Computed values

crystal, space group, system, functional, remark, result, observed
ScBiAl2O6, "P-3m1, #164", -, mBJ, -, hole mass (harmonic mean over directions) 1.753 m_e, -
Sr2CuTl2O6, "Cmce, #64", [010] axis strained uniaxially by -1.6%, MACE-MPA-0 (machine-learned potential), -, "energy relative to the unstrained cell 1.087 meV/atom; uniaxial stress, positive in tension -1.440 GPa", -
ScYO3, "Cm, #8", -, r2SCAN+D3(BJ), doubtful: it includes the strain energy of another functional's geometry, energy of formation -3.77 eV/atom, -
Ba3SnO4, -, "two-dimensional structure, uniaxial Δa/a_0 = +2%, with a the shortest lattice vector", HSE06@PBE, -, calculated smallest direct gap 1.653 eV, -
cubic LaAlO3, Pm-3m, -, SCAN, -, calculated smallest direct gap 4.154 eV, "LaAlO3 (perovskite, R-3c): band gap 5.6 eV"
ordered Ge0.375Si0.625, "P3m1, #156", -, GFN1-xTB (tight binding), -, volume 22.9 Å³/atom, -
NaSrP, P-62m, +0.5% biaxial strain in the (0001) plane, DFT-PBE, -, volume 25.8 Å³/atom, -
Zr3Sn3N8, "R-3m, #166", -, WC, -, mean electron mass 0.51 m_e, -
Ta2MoHg, "Fm-3m, #225", under 8 GPa, PET-OMat-S (machine-learned potential), -, volume 17.4 Å³/atom, -
Sb2Te3, -, two-dimensional structure, DFT-PBE, -, ionization energy 5.02 eV, -
PbSnS2, R3m, -, rev-vdW-DF2, -, volume 31.6 Å³/atom, -
AlB3N4, "Pm, #6", [100] axis strained uniaxially by +2%, HSE06@PBE, -, calculated smallest direct gap 5.053 eV, -